Computed values

We ran PBEsol on a neutral Zr vacancy (10-fold site) in ZrSb (Cmcm) (36-atom cell) and found that its density of states within about 0.4 eV of the Fermi level is 0.666 states/eV per atom.

When trigonal TaSi2 (P3112) is calculated with r2SCAN, the density of states within about 0.4 eV of the Fermi level is 0.283 states/eV per atom.

When neutral silicon on the carbon site (site 4 of 4) in triclinic GeSiC (P1) (48-atom cell, from the pure elements) is calculated with PBEsol, the defect formation energy is -0.69 eV.

We ran PBEsol+SOC on a (100)-oriented tetragonal UOS surface (P4/nmm) (3.7 Å film) (remark: doubtful: differences from other cells or methods may come from unequal k-meshes, smearings or other settings) and found that its net moment is 0.56 μB per atom.

We ran r2SCAN on a (100)-oriented tetragonal YbCuAs2 surface (P4/nmm) (5.8 Å film) (remark: doubtful) and found that its surface energy is 1.22 J/m².

We ran r2SCAN on a neutral nitrogen interstitial defect in tetragonal Pd6AgBi (P4/mmm) (32-atom cell, from the pure elements) and found that its defect formation energy is 2.31 eV.

When neutral germanium on the tin site (site 2 of 4) in orthorhombic Sn4Ge3Si5 (Pmm2) (24-atom cell, from the pure elements) is calculated with BEEF-vdW (remark: doubtful: it includes the strain energy of another functional's geometry), the defect formation energy is -0.43 eV.

When a (100)-oriented mixed-valence perovskite CsAuBr3 surface (15.3 Å film) is calculated with WC (remark: doubtful: it includes the strain energy of another functional's geometry), the surface energy is 0.16 J/m².

We ran optPBE-vdW on tetragonal ordered Hf0.5Ti0.5IrNi2Ge2 (I4mm) and found that its theoretical band gap is 0.00 eV.

When 4H-CdBr2 is calculated with LDA, the mean electron mass is 0.23 electron masses.

We ran PBEsol+DMFT on a (110)-oriented cubic ZrNbMn2 surface (Fm-3m) (6.5 Å film) and found that its largest lasting moment of a d shell in the paramagnet is 1.895 μB, its largest instantaneous moment of a d shell is 2.677 μB and its mass enhancement of the quasiparticles is 2.836.

We ran r2SCAN+SOC on a (010)-oriented monoclinic ordered GaP0.5As0.5 surface (P21/m) (17.6 Å film) and found that its electron affinity is 4.21 eV.

When orthorhombic Na4CuAgCl6 (Cmmm) is calculated with PBEsol (remark: doubtful), the hole mass (harmonic mean over directions) is 2.035 m_e.

We ran HSE06 on a (101)-oriented tetragonal HfMo2Ga2 surface (P4/mbm) (10.6 Å film) (remark: doubtful: it includes the strain energy of another functional's geometry) and found that its surface energy is 2.52 J/m².

We ran r2SCAN on the (100) surface of LaRuPdSi2 (I-4m2) (10.3 Å film) and found that its density of states within about 0.2 eV of the Fermi level is 0.470 states/eV per atom.

When a (010) film of Ti2GaGe3 (about 11 Å thick (on the ordered crystal's own axes)) is calculated with PBEsol, the density of states within about 0.2 eV of the Fermi level is 0.683 states/eV per atom.

We ran r2SCAN-L on monoclinic MoW2VSe5Te3 (Pm) (remark: doubtful: it includes the strain energy of another functional's geometry) and found that its energy of mixing from Mo3VSe5Te3 and W3VSe5Te3 in the Pm structure is -2.721 meV/atom.

We ran PBEsol on a film with its surfaces parallel to the (100) planes of Rb2NbO3F (about 10 Å thick, with Cs for the outermost Rb) and found that its ionization potential is 3.65 eV.

We ran r2SCAN on a (10-10)-oriented hexagonal Sr6PtBi2 surface (P-62m) (22.9 Å film) and found that its theoretical band gap is 0.00 eV.

We ran r2SCAN+rVV10 on tetragonal Zr2AgIn (P4/mmm) and found that its volume is 20.5 Å³ per atom.

We ran r2SCAN+D3(BJ) on a (100)-oriented orthorhombic MoRh2 surface (Pnma) (4.7 Å film) and found that its surface energy is 3.12 J/m².

We ran MACE-MPA-0 (machine-learned potential) on tetragonal Co2ZnGe (P4/mmm) (remark: without LO-TO splitting) and found that its top optical phonon is 220 cm⁻¹.

When a cobalt atom occupying a manganese lattice site in a sheet of Ca2MnI6 (1 in 4) is calculated with r2SCAN, the ionization potential is 6.52 eV.

When a rhodium atom occupying a zinc lattice site in β-ZnMoO4 (1 in 4) is calculated with HLE16, the net spin moment of the cell is 1.001 μB and the largest spin moment on one atom is 0.419 μB.